Calculated properties

a single Ru adatom on Cu(110) under 1.5% of biaxial compression by transition-state theory on r2SCAN+rVV10 (remark: not checked against measurements; the prefactor is assumed, and may be tenfold off) => rate per path of exchange with a surface atom (25 °C) 8.5e+06 s⁻¹, rate per path of exchange with a surface atom (100 °C) 1.2e+08 s⁻¹, rate per path of exchange with a surface atom (250 °C) 2.6e+09 s⁻¹, rate per path of exchange with a surface atom (400 °C) 1.4e+10 s⁻¹